Computed values

the reaction N2H4* → NH2NH* + H* on Mo(321) precovered with 3.6 N(CH3)2 per nm², 1.11 nm² cell by optB88-vdW//rev-vdW-DF2 (remark: the same calculation in rev-vdW-DF2 missed its lab check on clean surfaces' barriers) → activation barrier from the adsorbed reactant 0.54 eV, reverse activation barrier from the separately adsorbed products 1.97 eV, energy of the transition state less that on the clean surface, both relative to the gas 0.56 eV
the gas-phase insertion RuCl4 + SiH2 → Ru(SiH2Cl)Cl3 by r2SCAN-D4 on a saddle from the learned potential OrbMol-v2 (remark: not checked against measurements; DFT didn't confirm this saddle; a ground state's spin is unsure) → transition-state electronic energy relative to the separated reactants (singlet path, step 1 of 2) -58.0 kJ/mol, transition-state electronic energy relative to the separated reactants (singlet path, step 2 of 2) -318.4 kJ/mol
TiAlN2 (space group I41/amd, #141), C bound to the Ti vacancy, C next to 1 N, one Al atom moved from its own site to a site of Ti, host N displaced off the lattice sites, including the vacancy's formation, C taken from CH4 with release of H2, removed Ti referred to the pure element by r2SCAN meta-GGA (remark: not checked against measurements; a site further from the vacancy may bind it more) → solution energy (without zero-point energy) 8.22 eV, solution energy (with zero-point energy) 7.70 eV
monoclinic HfO2 (space group P21/c), Ca on Hf's site next to Ta on Hf's site, charge -2, spin 1/2, about C1 symmetry, nucleus: Ta with 7 O at 1.96 to 2.26 Å, part of the defect and with the most spin by PBEsol on HSE06 geometries (remark: transition-metal guests' couplings missed their lab check; the orbital term is left out, and may be large; the isotropic part lacks core polarization) → axial ¹⁸¹Ta hyperfine coupling b (A∥ = a + 2b) -60.2 MHz
AlN, Si_Al–Zr_Al center, charge +1, spin 1/2, about C1 symmetry, nucleus: Al with 4 N at 1.88 to 1.90 Å, 3.28 Å from the atom with the most spin by PBEsol on HSE06 geometries → quadrupole coupling eQVzz/h of ²⁷Al -1.58 MHz, net spin on the atom (in its Voronoi cell) 0.011 electrons
gas-phase ion-pair dissociation e⁻ + PH2(NiPr2) → PH(NiPr2)⁺ + H⁻ + e⁻ by ωB97M-V//ωB97X-D3(BJ) (remark: not checked against measurements) → thermochemical threshold energy at 0 K 8.63 eV
Si(111) with one Cl bonded to every outermost Si atom, etch step (*Si)2SiCl2 + Cl(g) → (*Si)SiCl3 + *Si• (Cl• breaking the Si-Si back bond; once the site has reacted with 1 Cl2), surface unit cell of 1.15 nm² by RPBE//r2SCAN+rVV10 (remark: not checked against measurements; an adsorbed atom starts beneath the surface; includes the strain of a crowded layer; its electronic state is in doubt; other bonds change too; without the halogen atom's spin-orbit coupling) → reaction energy (from the separated reactants to the product) -2.24 eV
amorphous In-Zn oxide (In:Zn = 1:1), O atom (bonded to 2 In and 2 Zn; 3.14 Å from the defect) at an O vacancy holding two H (charge 0; as two H on metals; the missing O was bonded to 3 In; nearest metals In at 1.9 Å, In at 2.3 Å, In at 2.4 Å, Zn at 3.2 Å and Zn at 3.3 Å) by r2SCAN meta-GGA (remark: such values missed their lab check; a learned potential made the glass; includes a lasting rearrangement of the glass) → quadrupole coupling C_Q of ¹⁷O 1.54 MHz, field-gradient asymmetry η 0.74
the reaction AlH3Cl* → AlH2Cl* + H* on Al-terminated D023-ZrAl3(110) by harmonic transition-state theory on optB88-vdW//rev-vdW-DF2 (remark: the same calculation in rev-vdW-DF2 missed its lab check on barriers) → log10 of the forward rate constant in s⁻¹ (200 °C) 13.0, log10 of the forward rate constant in s⁻¹ (300 °C) 13.1, log10 of the forward rate constant in s⁻¹ (400 °C) 13.1, log10 of the backward rate constant in s⁻¹ (300 °C, per site at unit coverages) 9.9
W2C (space group P-31m, #162), Hf diffusion via vacancies, substitutional on the W site, paired with a W vacancy, chemical potentials limited by the elemental phases or spontaneous vacancy formation, competing compounds neglected by RPBE on r2SCAN geometries (remark: the same calculation in r2SCAN missed its lab check; diffusion in real samples may be far faster) → activation energy of diffusion with equilibrium vacancies (W-rich) 4.32 eV, activation energy of diffusion with equilibrium vacancies (C-rich) 4.27 eV
bare Ta(110), C atom (in C8H10O2Ru; bonded to O and Ru, and to 3 Ta of the surface; one of 2 alike) of the adsorbed product of the step Ru(dmbd)(CO)3 → Ru(dmbd)(CO)2* + CO* (dmbd = 2,3-dimethylbutadiene), coverage 0.81 per nm² by r2SCAN on r2SCAN+rVV10 geometries (remark: the product may have lower forms) → range of the initial-state C 1s shifts over the like atoms (highest less lowest) 0.09 eV
ScAl (space group Pm-3m, #221), Ta_Sc center, chemical potentials bounded by the elemental phases or spontaneous vacancy formation, competing compounds not considered by RPBE on r2SCAN geometries (remark: not checked against measurements) → solution energy (Sc-rich, Ta from bulk Ta) 1.34 eV, solution energy (Al-rich, Ta from bulk Ta) 0.47 eV
gallium zinc oxide (amorphous, 2 Ga per 1 Zn), Ga atom (bonded to 4 O at 1.81 to 1.86 Å) (the higher in coupling of 2 such), melt-quench model no. 5, without defects by r2SCAN meta-GGA (remark: such values missed their lab check; a learned potential made the glass) → quadrupole coupling C_Q of ⁷¹Ga 10.8 MHz, field-gradient asymmetry η 0.72
one selenium atom on free-standing monolayer hexagonal BN with a four-atom pore made by removing one N and its three neighbours by RPBE-D3(0) on r2SCAN+rVV10 geometries (remark: r2SCAN+rVV10 missed the one such barrier measured; bonds of the sheet break open; the top is no saddle, but the path's highest minimum; partly strain, at r2SCAN+rVV10's lattice constant) → energy relative to the free atom (at the transition state for passing through) -4.33 eV, energy relative to an adatom on the pristine sheet (at the transition state for passing through) -3.93 eV
SiC (space group P63mc), 6H polytype, in shear on (0001) along [2-1-10], other stresses relaxed by r2SCAN meta-GGA → volume change (at 21% shear strain) -0.4 %, volume change (at 24.5% shear strain) -0.7 %, volume change (at 28% shear strain) -1.0 %, volume change (at 31.5% shear strain) -1.6 %
zinc-blende GaP (space group F-43m), Nb on Ga's site, charge +1, spin 1/2, about D2d symmetry, nucleus: Ga with 4 P at 2.35 to 2.38 Å, 3.91 Å from the atom with the most spin, mean of 8 alike by r2SCAN on HSE06 geometries (remark: the isotropic part lacks core polarization; in a test radical the isotropic part was over 25% off the all-electron value) → isotropic ⁶⁹Ga hyperfine coupling a 95.6 MHz, axial ⁶⁹Ga hyperfine coupling b (A∥ = a + 2b) 4.77 MHz
[Pt(C2H8N2)2]²⁺ in aqueous solution, square planar, singlet, ligand bound by 4 amine N; ligand, in any protonation state: ethylenediamine by B3LYP-D4/C-PCM with no outer waters → N-H bond length of the most positive H 1.025 Å, zero-point energy 615.1 kJ/mol, coordination number of Pt 4
transition structure of the aqueous acid hydrolysis (H3O⁺) of Al-Sb in the AlCl2(H2O)-SbH2 model cluster of AlSb, 3 further explicit waters, etchant at 1 mol/L, hydrolysis; at this point: Al-Sb breaks and H transfer by ωB97M-V/SMD//B3LYP-D4 → Al-Sb Wiberg bond order (bond to the leaving group) 0.66, intrinsic atomic orbital charge on the central Al 1.01 e, intrinsic atomic orbital charge on the leaving Sb 0.13 e
interstitial H near the interface of SiO2 on Si(111), 0.8 Å into the Si from interface 1, bonded to 2 Si at charge +1, bonded to 1 Si at charge -1 by TASK (remark: one site in one model; its depth differs with its charge; the same calculation in HSE06 missed its lab check) → effective correlation energy U (charge 0) -0.12 eV
sphalerite (ZnS), Cr_Zn center, lowest-energy configuration for each charge state by r2SCAN meta-GGA (remark: not checked against measurements) → relaxation volume (charge +1, Fermi level at the valence band top) 3.7 Å³, relaxation volume (charge +1, Fermi level at the conduction band bottom) 13.1 Å³, slope of the formation energy with tensile biaxial strain in the (001) plane (charge +1, Fermi level at the valence band top, minimum over orientations) -43 meV/%, slope of the formation energy with tensile biaxial strain in the (001) plane (charge +1, Fermi level at the valence band top, maximum over orientations) -1 meV/%, slope of the formation energy with tensile strain under uniaxial stress along [110] (charge +1, Fermi level at the valence band top, minimum over orientations) -44 meV/%, slope of the formation energy with tensile strain under uniaxial stress along [110] (charge +1, Fermi level at the valence band top, maximum over orientations) 0 meV/%
ordered Ga0.5Al0.5Sb (space group P-4m2, #115), I_Sb center, chemically ordered alloy by DD-RSH-CAM → highest stable charge 2 e, lowest stable charge 0.00 e
amorphous indium gallium zinc oxide with an atomic ratio of In:Ga:Zn = 10:1:1, In atom (bonded to 6 O; 2.81 Å from the defect) at interstitial H (charge +1; as a hydroxyl; nearest metals In at 2.8 Å, Zn at 2.8 Å, In at 2.9 Å, Ga at 3.4 Å and In at 3.7 Å) by HSE06 on r2SCAN geometries (remark: such values missed their lab check, which had only other elements; a learned potential made the glass; includes a lasting rearrangement of the glass) → quadrupole coupling C_Q of ¹¹⁵In -250 MHz
amorphous indium gallium zinc oxide with an atomic ratio of In:Ga:Zn = 1:4:1, Zn atom (bonded to 4 O; 3.48 Å from the defect) at interstitial H (charge -1; as a hydroxyl; nearest metals Ga at 2.4 Å, In at 2.7 Å, Ga at 3.0 Å, Ga at 3.3 Å and Ga at 3.4 Å) by LAK on r2SCAN geometries (remark: such values missed their lab check; a learned potential made the glass; metals trap two of the electrons, and in HSE06 such forms are almost never as stable as charge +1; includes a lasting rearrangement of the glass) → quadrupole coupling C_Q of ⁶⁷Zn -29.6 MHz
HfSiO4 (space group I41/amd), F on O's site next to N on O's site, in its lowest form at each charge by HSE06 hybrid DFT (remark: the pair may not be bound; its two charges lie on unlike sites or axes; not checked against measurements) → transition level above valence band (+2/+1) 1.06 eV, pressure coefficient of the transition level's height above the valence band (+2/+1) 0 meV/GPa, pressure coefficient of the transition level's depth below the conduction band (+2/+1) 24 meV/GPa
gaseous Ta(N(CH3)2)4(CH3) by ωB97X-D3(BJ) → dipole moment 1.46 D
indium gallium oxide (amorphous, 3 In per 1 Ga), In atom (bonded to 6 O; 3.69 Å from the defect) at interstitial H (charge +1; as a hydroxyl; nearest metals Ga at 2.5 Å, In at 2.5 Å, In at 2.6 Å, In at 2.6 Å and In at 3.1 Å) by HSE06 on r2SCAN geometries (remark: such values missed their lab check, which had only other elements; a learned potential made the glass) → quadrupole coupling C_Q of ¹¹⁵In 119 MHz
α-quartz SiO2, C_O–Li_i center, spin-polarized, total moment 1 μB at charge state +2 and 2 μB at charge state +1, not the lowest-energy structure but a metastable one at charge state +1 by HSE06 hybrid DFT (remark: one charge is never the lowest (negative U); the pair isn't bound at some charges; one vibration describes it poorly; such values missed their lab check) → Huang Rhys factor (charge +2, from the geometry of charge +1) 55, effective phonon energy (charge +2, along the +2/+1 configuration coordinate) 32 meV, effective phonon energy (charge +1, along the +2/+1 configuration coordinate) 21 meV, emission width at 0 K (hole capture at charge +1) 0.50 eV
the reaction Rh(acac)(cod)* → Rh(acac)* + cod* on Rh(100), acac: acetylacetonate, cod: 1,5-cyclooctadiene by rev-vdW-DF2 (remark: this method puts whole depositions too far uphill) → reaction energy (each species adsorbed separately) 0.01 eV
A-type La2O3, N_O center, spin-polarized, total moment 0 μB at charge state +7 and 1 μB at charge state +6, not the lowest-energy structure but a metastable one at charge state +7 by HISS (remark: it has rearranged away from the named sites; a lower electronic state was found; one charge is never the lowest (negative U); an unsure charge correction; the host also self-traps holes; such values missed their lab check) → vertical photoionization energy (hole release from charge +7) 2.11 eV
ordered Hf0.5Zr0.5O2 (space group Pc, #7), Rh_Hf center, polar orthorhombic phase, Hf and Zr in alternate (001) planes, charge -2, spin 1/2, about C1 symmetry, nucleus: Hf with 7 O at 2.07 to 2.24 Å, 3.55 Å from the atom with the most spin by r2SCAN on HSE06 geometries (remark: hardly checked against measurements for such a metal; the isotropic part lacks core polarization) → isotropic ¹⁷⁷Hf hyperfine coupling a -1.30 MHz, axial ¹⁷⁷Hf hyperfine coupling b (A∥ = a + 2b) 0.22 MHz
bare amorphous InGaZnO4, N atom (in C2H6N; bonded to 2 C, and to Ga of the surface) of the adsorbed product of the step Hf(NMe2)3* → Hf(NMe2)2* + NMe2* (earlier: Hf(NMe2)4 dissociates at its bond to NMe2), coverage 0.86 per nm² by HSE06 ΔSCF on r2SCAN+rVV10 geometries (remark: not checked against measurements; one small patch, and a learned potential made the glass; the product may have lower forms) → core-level N 1s binding-energy shift (relative to N bonded to 2 C and Hf in gaseous Hf(NMe2)4) 0.59 eV
monoclinic Ga2O3, Zr_Ga–O_i center, charge 0, spin 1/2, on the Ga site with 6 O at a mean 2.00 Å, about C1 symmetry, nucleus: O with 3 Ga at 1.81 to 1.97 Å, 4.41 Å from the atom with the most spin by HSE06 hybrid DFT (remark: this charge is never the stable one) → principal ¹⁷O hyperfine value (smallest in size) -9.10 MHz, principal ¹⁷O hyperfine value (middle in size) -9.22 MHz, principal ¹⁷O hyperfine value (largest in size) -22.1 MHz, core-polarization part of the isotropic ¹⁷O hyperfine coupling 3.31 MHz